Calculated properties

aqueous cleavage of the Si-O bond of Si(OSiH3)2(O⁻)-OSiH3 (a cluster model of SiO2 in an alkali) by HF, 3 further explicit waters, etchant at 1 mol/L, associative path by ωB97M-V/SMD//B3LYP-D4 (remark: this method missed its lab check) → electronic energy ΔE of the prereaction complex referenced to the free reactants -90.7 kJ/mol, electronic energy of the first saddle point (Si–F bond formation) measured from the separated reactants -78.8 kJ/mol, electronic energy of the intermediate adduct with respect to the isolated reactants -97.5 kJ/mol, electronic energy of TS2 (Si-O bond cleavage) relative to the separated reactants -45.1 kJ/mol, electronic energy of the post-reactive complex measured from the reactants at infinite separation -76.8 kJ/mol
cleavage of the Si-N bond in SiF3-N(SiH3)2 (a Si3N4 model cluster) by aqueous F⁻, 1 further explicit water, etchant at 1 mol/L, associative path by ωB97M-V/SMD//B3LYP-D4 (remark: this method missed its lab check; the change with temperature is unreliable; with so few waters the barrier may be far off; ωB97M-V's Si-N barriers are far below those from measured etch rates) → maximum Gibbs energy rise from the reactants or any minimum to a later transition state at 80 °C 75.6 kJ/mol, lg(k/s⁻¹) per bond from Eyring theory at 80 °C and c(etchant) = 1 mol/L 1.7
iridium monosilicide (#62), sulfur trapped by the iridium vacancy, S next to 4 Si and 1 Ir, including the vacancy's formation, S taken from S2 gas, removed Ir referred to the pure element by RPBE on rescaled r2SCAN geometries (remark: not checked against measurements) → solution energy without ZPE correction 1.89 eV, heat of solution with the ZPE correction calculated in r2SCAN 1.93 eV
adsorbate-free β-Si3N4(0001), C atom (bonded to 3 H and C; one of 9 alike) of intact adsorbed Ta(NtBu)(NEt2)3, coverage 0.67 per nm² by r2SCAN ΔSCF on r2SCAN+rVV10 geometries (remark: its lab check passed, but had no case like this; the surface is metastable, as it has a lower form) → C 1s BE (vs. E_vac of the adsorbate-free surface, one-point calibration to experiment) 290.68 eV
1L AgAlP2Se6 (CuInP2S6 prototype), relaxed from a polar start, dipole pointing up by DFT-r2SCAN (remark: the same calculation in r2SCAN+rVV10 missed its lab check; it has no polar well) → Δz of the mobile cation above the central plane 0.001 Å
wurtzite gallium nitride, calcium atom occupying a gallium lattice site complexed with a calcium atom occupying a gallium lattice site, charge -1, spin 1/2, about Cs symmetry, nucleus: Ga with 4 N at 1.94 to 1.96 Å, 3.36 Å from the atom with the most spin by r2SCAN on HSE06 geometries → ⁶⁹Ga quadrupolar coupling constant CQ 3.96 MHz, Voronoi spin population of the atom -0.002 electrons
amorphous SiO_x network with stoichiometry x = 1.5 (represented by Si44O66), reaction Si-O + H2 → Si-H + H-O of one molecule with one Si-O bond, at one 1.63 Å bond picked as typical, with the attacked Si bonded to 3 O and 1 Si, and the leaving O to 2 Si at an angle of 146° to the bond by PBE0-D3(BJ) on r2SCAN+rVV10 geometries (remark: barely checked against measurements; the glass is a bond-switching model; probably about 0.2 eV too low, to judge by coupled cluster on molecules) → ETS (vs. free gas + empty glass) 2.68 eV, energy barrier relative to the most stable pre-reaction complex at the bond 2.79 eV
Sr:HfO2, monoclinic P21/c, with Sr on 3.12% of cation sites, compensating V_O on 1.56% and uncompensated V_O on 1.56% of O sites, stress-free, one quasi-random Hf31SrO62 cell by DFT-HSE06 (remark: not checked against measurements) → direction-averaged clamped-strain static permittivity 17.2, orientationally averaged ε∞ 4.36, smallest principal component of the clamped static dielectric tensor 14.6, middle eigenvalue of the static dielectric tensor at fixed strain 17.9, largest eigenvalue of the static dielectric tensor at fixed strain 19.1
amorphous Y2O3, one N2 molecule, at one cell's bottleneck, in a ring of 4 Y and 4 O atoms, centred 1.4 Å from the nearest atom of the undisturbed glass, closest contact N to O 2.30 Å, at the transition state by r2SCAN+rVV10 (remark: a learned potential made the glass; bonds of the glass change; one of the path's saddles is unconfirmed, so the barrier may be too low; a lower path may be missing) → rigid-host harmonic ω_max of the guest 2250 1/cm, 2nd highest guest harmonic frequency in the frozen-host approximation 410 1/cm, rigid-host harmonic frequency ω of guest mode 3 (in descending order of frequency) 380 1/cm, 4th highest guest harmonic frequency in the frozen-host approximation 260 1/cm, 5th highest guest harmonic frequency in the frozen-host approximation 190 1/cm
amorphous HfO2 with 6.7 F per nm², C atom (bonded to 3 H and Ga, and to Hf of the surface) of intact adsorbed GaMe3, coverage 0.84 per nm² by HSE06 ΔSCF on r2SCAN+rVV10 geometries (remark: its lab check passed, but had no case like this; one small patch, and a learned potential made the glass; the surface is metastable, as it has a lower form) → C 1s BE (vs. E_vac of the adsorbate-free surface, one-point calibration to experiment) 289.44 eV
cobalt (#194), cleavage along a (0001) plane decorated with O interstitials, 4.78 O per nm² or 1 per 4 primitive cells of the plane, neutral cell, cut between atomic planes 1.98 Å apart by DFT-PBEsol → unrelaxed separation energy at an opening displacement of 0.25 Å 0.338 J/m², unrelaxed separation energy at an opening displacement of 0.45 Å 0.845 J/m², unrelaxed separation energy at an opening displacement of 0.65 Å 1.369 J/m², unrelaxed separation energy at an opening displacement of 0.9 Å 1.934 J/m², unrelaxed separation energy at an opening displacement of 1.4 Å 2.671 J/m², unrelaxed separation energy at an opening displacement of 2.2 Å 3.131 J/m²
amorphous phase of InGaZnO4 (3 K/ps quench), H atom (neighbours Ga at 1.68 Å (which has 3 O), Ga at 1.98 Å (3 O); nearest O at 2.64 and 2.79 Å) at an O vacancy holding one H (charge 0; as H on metal; the missing O was bonded to 1 In and 2 Ga; nearest metals Ga at 1.8 Å, Ga at 2.2 Å, In at 2.4 Å, In at 3.2 Å and In at 3.7 Å) by HSE06 on r2SCAN geometries (remark: not checked against measurements; a learned potential made the glass; it may ionize in a larger cell; this form is never the stable one in HSE06) → ¹H isotropic hyperfine parameter a 8.3 MHz, ¹H A-tensor principal value (smallest by absolute value) 6.9 MHz, ¹H hyperfine coupling tensor principal component (intermediate in magnitude) 7.2 MHz, ¹H hyperfine coupling tensor principal component (largest in magnitude) 10.7 MHz
amorphous Ga-Zn oxide (Ga:Zn = 1:1), O atom (bonded to 2 Ga and 2 Zn; 3.55 Å from the defect) at interstitial H (charge +1; as a hydroxyl; nearest metals Zn at 2.3 Å, Zn at 2.4 Å, Zn at 2.4 Å, Zn at 2.6 Å and Ga at 3.6 Å) by HSE06 on r2SCAN geometries (remark: such values missed their lab check; a learned potential made the glass) → ¹⁷O quadrupole coupling C_Q (eQV_zz/h) 1.69 MHz
hydroxylated β-Ga2O3(010) surface (5.8 terminal OH nm⁻², 5.8 bridging OH nm⁻²), reaction O-SnI3* + H2O → O-SnI2(OH)* + HI (co-reactant's ligand exchange; following O-H* + SnI4 → O-SnI3* + HI; the grafted Sn is bonded to one O and two OH of the surface), 1.37 nm² cell by rev-vdW-DF2//r2SCAN+rVV10 (remark: not checked against measurements) → ΔE_ads before reaction (negative if bound) -0.81 eV, overall reaction energy, from separated reactants to separated products 0.64 eV, reaction energy ΔE, separated reactants → separated products, at the most favorable site found 0.45 eV
w-aluminum nitride, magnesium atom occupying an aluminum lattice site complexed with a titanium atom occupying an aluminum lattice site, charge 0, atom: Ti with 4 N at 1.87 to 1.94 Å, part of the defect by DFT-r2SCAN → Ti Bader charge q (ground state) 1.99 e
dissociation of CO2* into CO* and O* on the Si-terminated (112) surface of tetragonal WSi2 precovered with 12.9 O atoms/nm², 1.24 nm² cell by optB88-vdW//rev-vdW-DF2 (remark: the same calculation in rev-vdW-DF2 missed its lab check on clean surfaces' barriers; the surface itself rearranges; the layer rearranges into a higher form than its reference, and a lower one may exist; may include a further rebuilding of the surface) → Ea from the adsorbed reactant 1.24 eV, ETS − E(separately adsorbed products) 1.82 eV, transition-state energy relative to the gas-phase reactant 0.32 eV, transition-state energy relative to that on the clean surface, both referenced to the gas phase 0.69 eV
Zn at the Σ3 (112)[1-10] twin (coherent, symmetric tilt) in bcc W, substituting for W, 8.13 solute atoms per nm² by PBEsol with spin–orbit coupling + Landauer transport (remark: the same calculation in r2SCAN missed its lab check on pure metals' clean boundaries; may not be converged) → segregation-induced change in GB specific resistance 0.54 fΩ m², RA 1.73 fΩ m², ⟨R⟩, average electron reflection probability 57.5 %, Landauer–Büttiker conductance per unit area 0.3323 ×10¹⁵ S/m²
one H atom on suspended monolayer hexagonal BN with a 21.8° tilt boundary composed of pentagon and heptagon rings that has B–B bonds, the relaxed defect's two sides differ, and one is called the upper, where it lands from above by rev-vdW-DF2 on r2SCAN+rVV10 geometries → net spin magnetisation 1 Bohr magnetons
splitting of surface-bound AlI3 into surface-bound AlI2 and I on the Al/Sc-terminated (111) face of Al3Sc already carrying 4.3 N(CH3)2 adsorbates per square nanometer, 1.16 nm² cell by rev-vdW-DF2 (remark: this method missed its lab check on clean surfaces' barriers; the layer rearranges into a higher form than its reference, and a lower one may exist; it binds differently on the clean surface) → transition-state energy relative to that on the clean surface, both referenced to the gas phase 2.27 eV
hydroxylated (101) surface of α-cristobalite SiO2, 4.9 OH nm⁻², all single silanols, reaction O-Fe(iPr-amd)* + H2O → O-Fe(OH)* + HiPr-amd (co-reactant's ligand exchange; following O-H* + Fe(iPr-amd)2 → O-Fe(iPr-amd)* + HiPr-amd; the grafted Fe is bonded to one O and one OH of the surface; iPr-amd = N,N'-diisopropylacetamidinato), 1.63 nm² cell by r2SCAN+rVV10 (remark: this method missed its lab check on barriers; a higher saddle may lie on the way; a lower path may exist) → barrier height referenced to the adsorbed state 0.57 eV, apparent barrier referenced to separated reactants -0.23 eV, Eb,rev referenced to the adsorbed products 0.93 eV, overall barrier height, largest energy difference between any state and a later, higher one, counting desorption 1.83 eV
Si(100)-(2×1), with one Br on each dimer atom, etch step (*Si)2(*SiBr)SiBr + F2(g) → (*Si)2SiBrF + *SiBrF (F2 breaking the Si-Si dimer bond), 1.18 nm² cell by HSE06-D3(BJ)//r2SCAN+rVV10 (remark: its k-points omit Γ, so the gap may be too wide) → calculated energy gap Eg of the thin slab with its surface states prior to the reaction 1.93 eV, slab HOMO energy vs. vacuum before the reaction step -6.26 eV, position of the slab's lowest empty level prior to reaction, with the vacuum level set to zero -4.33 eV, calculated thin-slab band gap including surface states after the reaction step and removal of any gaseous product 2.04 eV, top of the slab's occupied states relative to vacuum at the end of the step, with any evolved gas removed -6.27 eV, lowest unoccupied orbital energy ε_LUMO of the slab relative to E_vac (post-step, any volatile product removed) -4.23 eV
clean anatase TiO2(101), C atom (bonded to 3 H and N; one of 6 alike) of intact adsorbed SiH(NMe2)3, coverage 0.86 per nm² by HSE06 ΔSCF on r2SCAN+rVV10 geometries (remark: its lab check passed, but had no case like this; at best metastable, as a reacted form is lower) → C 1s BE (vs. E_vac of the adsorbate-free surface, one-point calibration to experiment) 290.91 eV
CH3CH2OH* → CH2CH2OH* + H* on acac-precovered Rh(111) (1.9 acac/nm²), 1.57 nm² cell, acac: acetylacetonate by RPBE//rev-vdW-DF2 → ETS − E(separately adsorbed products) 0.74 eV
monoclinic zirconia (#14), germanium atom occupying a zirconium lattice site complexed with a nitrogen atom occupying an oxygen lattice site, charge +3, on the O site with 3 Zr at 2.05 to 2.16 Å by DFT-r2SCAN (remark: such values missed their lab check, which had only other elements) → initial-state chemical shift of the zirconium 3d binding energy for one atom 2.8 Å from the centre of the defect, referenced to the perfect lattice 0.63 eV, initial-state chemical shift of the zirconium 3d binding energy for one atom 3.4 Å from the centre of the defect, referenced to the perfect lattice 0.63 eV